Computed values

Compound & Case & Method & Remark & Enthalpy relative to the separated reactants at 298 K [kJ/mol] \\
\hline
intermediate in the gas-phase ligand metathesis Co(CH2CHCH2)(CO)3 + AlCl3 → CoCl(CO)3 + Al(CH2CHCH2)Cl2 & singlet, both breaking and forming bonds present & ωB97M-V//ωB97X-D3(BJ) & not checked against measurements & -35.1 \\
reactant complex of the gas-phase reaction Al(CH3CH(CH3)O)(CH3)2 + cyclo[OSiH2OSiH2] → Al(OSiH2OSiH2OCH(CH3)2)(CH3)2 & singlet; second reactant: a molecular model of a siloxane ring of two Si; surface modeled: silica & r²SCAN-D4//ωB97X-D3(BJ) & not checked against measurements & -94.7 \\